Q: What does PBEsol give for Fe₂CoPd in P4/mmm, #123 (-1.2% uniaxial strain along [001])?
A: The magnetic moment is 1.9 μB/atom.

Task: estimate the LAK result for TaNbO₄ in Cmmm, #65 (remark: doubtful: it includes the strain energy of another functional's geometry).
Answer: formation energy -2.9 eV/atom

Q: What does PBE give for Li2SbNbO6 in Amm2?
A: The hole eff. mass (directional harmonic avg.) is 2.551 m₀.

Q: What does PBE0 give for RbK5I6 in C2/m?
A: The calculated band-gap energy is 5.7 eV.

Q: What does PBEsol give for Pb₃Ti₂SnO₉ in P4mm, #99 (-2.4% biaxial strain in the (001) plane, other dimensions held)?
A: The total energy per atom referenced to zero strain is 19.05 meV/atom and the average in-plane stress (tensile positive) is -9.994 GPa.

Q: What does PBE give for Ba₂ZrTiO₆ in Pmm2, #25 (-0.75% biaxial strain in the (001) plane)?
A: The conduction-band effective mass is 0.73 m₀.

Q: What does EAM (force field) give for B2 MgPd (+3% uniaxial strain along [001], other dimensions held)?
A: The frequency of the lowest Γ-point optical mode (negative values denote imaginary frequencies) is 259.9 cm^-1.

Q: What does PBE give for Ta2WAl9 in Fmmm?
A: The formation energy is -0.2 eV/atom.

Q: What does PBEsol give for NbRh in P4/mmm?
A: The basal-plane ρλ is 5.876 10⁻¹⁶ Ω m² and the product of resistivity and electron mean free path along the c direction is 5.679 10⁻¹⁶ Ω m².

Task: estimate the PBE result for MgZnO₂ in Cm, #8 (+2% uniaxial strain along [100], other dimensions held).
Answer: nearest-neighbor distance averaged over all atoms 2.003 Å, minimum first-shell coordination distance d_min of Zn 2.004 Å and largest Zn–ligand distance in the first coordination shell 2.032 Å

Q: What does BLYP give for IrCoNi₂Si₄ in Pm, #6?
A: The mean density of states in a window of roughly ±0.2 eV centred on E_F is 0.361 states/eV per atom.

Q: What does PET-OMat-S (machine-learned potential) give for ScInAlN₃ in P3m1, #156?
A: The formation energy is -0.9 eV/atom.

Task: estimate the r²SCAN+rVV10 result for GeSSe in P3m1, #156.
Answer: single-crystal elastic constant C33 32.65 GPa, single-crystal elastic constant C44 9.58 GPa and Hill-averaged Poisson ratio 0.246

Q: What does rVV10 give for BiTeCl in P63mc (+0.75% uniaxial strain along [0001])?
A: The hole eff. mass (directional harmonic avg.) is 0.667 m₀, the total energy per atom referenced to zero strain is 0.119 meV/atom and the σ (uniaxial, tension positive) is 0.154 GPa.

Q: What does LDA give for CsBiF6 in R-3?
A: The frequency of the lowest Γ-point optical mode (negative values denote imaginary frequencies) is 80.03 cm^-1, the mean clamped-ion dielectric constant is 2.583, the direction-averaged n(0) is 1.607 and the Δn (n_e − n_o) is 0.003.

Task: estimate the PBEsol result for VPb₃ in Pm3̄n, #223.
Answer: calculated density 10.83 g cm⁻³, nearest-neighbor distance averaged over all atoms 3.041 Å, unit cell dimension a 5.907 Å and average Pb-site bond length (14 nearest neighbors) 3.433 Å

Task: estimate the SevenNet-l3i5 (machine-learned potential) result for Pb₂HfTiO₆ in Pmm2, #25 (-3% biaxial strain in the (001) plane).
Answer: total energy per atom referenced to zero strain 8.615 meV/atom and average in-plane stress (tensile positive) -2.284 GPa

Q: What does PET-OMat-S (machine-learned potential) give for MnFe₂Ni₉ in P4/mmm, #123 (remark: without LO-TO splitting)?
A: The highest phonon wavenumber at q = 0 (without LO–TO splitting) is 283 cm^-1.

Q: What does LDA give for MoReC₂Se₂ in P2/m, #10?
A: The mean density of states in a window of roughly ±0.2 eV centred on E_F is 0.380 states/eV per atom.

Q: What does PBE+D3(BJ) give for Sn₂GeSe₆ in P3̄1m, #162?
A: The frequency of the lowest Γ-point optical mode (negative values denote imaginary frequencies) is 48.94 cm^-1.

Q: What does PBEsol give for a two-dimensional structure of BiInSb₄Te₉ (-1.6% biaxial strain in its plane) (remark: doubtful: the k-points may have missed a band edge, or a crossing of bands)?
A: The IP is 4.9 eV.

Q: What does PBE give for CaBe₂CS in P3m1, #156?
A: The mean atomic volume is 13 Å³/atom.

Q: What does r2SCAN give for Cu₃TaAs₂I₂ in Imm2, #44?
A: The mean density of states in a window of roughly ±0.4 eV centred on E_F is 0.412 states/eV per atom.

Q: What does PET-MAD-S 1.6 (machine-learned potential) give for HfWTi₂Si₄ in Pm, #6?
A: The frequency of the lowest Γ-point optical mode (negative values denote imaginary frequencies) is 114.3 cm^-1.